When Ni7CoSi2Ge2 in Pm (at 10 gigapascals) is calculated with r2SCAN, the density of states N(E) averaged over approximately EF ± 0.4 eV is 0.424 states/eV per atom.
We ran r2SCAN on Al2In4N3As3 in P3m1 (at 3 gigapascals) and found that its density of states N(E) averaged over approximately EF ± 0.4 eV is 0.100 states/eV per atom.
When Nb7C2N5 in Immm (-2% biaxial strain in the (010) plane) is calculated with r2SCAN, the density of states N(E) averaged over approximately EF ± 0.4 eV is 0.414 states/eV per atom, the energy relative to the unstrained structure is 19.93 meV per atom and the average in-plane stress (σxx + σyy)/2 (tensile > 0) is -15.13 GPa.
We ran rVV10 on ScSb2 in P4/nmm and found that its density of states N(E) averaged over approximately EF ± 0.4 eV is 0.593 states/eV per atom.
We ran r2SCAN-L on AgY2Mg in P4mm and found that its density of states N(E) averaged over approximately EF ± 0.4 eV is 1.040 states/eV per atom.
When AlIn2P3 in Cmcm is calculated with HSE06, the density of states N(E) averaged over approximately EF ± 0.4 eV is 0.340 states/eV per atom.
When ScICl in P1 (Cm order) is calculated with rev-vdW-DF2, the density of states N(E) averaged over approximately EF ± 0.4 eV is 0.683 states/eV per atom and the E − E(C2/m ordering) is 3.246 meV per atom.
We ran r2SCAN on Fe4Pd3Pt in I4/mmm (alternating spin-up and spin-down (110) planes) and found that its density of states N(E) averaged over approximately EF ± 0.4 eV is 0.766 states/eV per atom and its maximum local spin moment is 3.165 μ_B.